First-principles data

compound; symmetry; functional; result; expt.
monoclinic HfO2; P21/c; DFT-PBE; "density 9.85 g/cm³; energy above competing phases -350 meV/atom; cohesive energy 7.68 eV/atom"; density = 10.108 g/cm³ (monoclinic, baddeleyite type, 298 K, X-ray density), cohesive energy = 7.81 eV per atom (monoclinic, atomization enthalpy at 298 K, thermochemical cycle)
Mn2IrP2; P42/nmc; DFT-r2SCAN; "density 8.13 g/cm³; cohesive energy 4.65 eV/atom; states at Fermi level 0.406 per eV per atom"; -